hybrid DFT (HSE06) run on BaGd2CuO5 (Pnma) (remark: in its own antiferromagnetic order) finished: magnetic moment = 0.00 μ_B/atom